First-principles data

Li on Ga's site next to a vacancy of O in beta-Ga2O3 (C2/m) (charge 0, on the O site with 3 Ga at 1.84 to 1.94 Å and the Ga site with 4 O at 1.84 to 1.87 Å, atom: Li with 3 O at 1.79 to 1.82 Å, part of the defect) was studied in PBEsol ΔSCF on r²SCAN geometries (remark: such values missed their lab check, which had only other elements), where its ΔEB(Li 1s) relative to Li_Ga (q = -2) equals 0.44 eV.
Within HSE06 ΔSCF on r²SCAN geometries, interstitial Li next to Mg substituting for Si (Li_i–Mg_Si) in α-quartz SiO2 (P3_221, trigonal) (charge -1, atom: Li with 4 O at 1.86 to 2.06 Å, part of the defect) (remark: such values missed their lab check, which had only other elements) is found to have a Li 1s core-level binding energy shift relative to interstitial Li in charge state +1 of -3.06 eV.